{"formula": "tetragonal In1 Ni1 Y2", "sg": "No. 123", "xc": "DFT (PBEsol)", "bulk modulus [GPa]": 75}